First-principles data

Y2VPO8 (I-4m2) / WC (remark: doubtful: it includes the strain energy of another functional's geometry) / enthalpy of mixing ΔH_mix from the I41/amd end members YPO4 and YVO4: 6.799 meV atom⁻¹